Simulation summary

PBEsol on HSE06 geometries run on β-silicon nitride, Ge_Si defect, charge -1, spin 1/2, about Cs symmetry, nucleus: N with 3 Si at 1.74 Å, 3.0 Å from the atom with the most spin (remark: this charge is never the stable one) finished: isotropic ¹⁴N hyperfine coupling a = 2.58 MHz, axial ¹⁴N hyperfine coupling b (A∥ = a + 2b) = 0.66 MHz, quadrupole coupling eQVzz/h of ¹⁴N = -2.10 MHz, net spin on the atom (in its Voronoi cell) = 0.029 electrons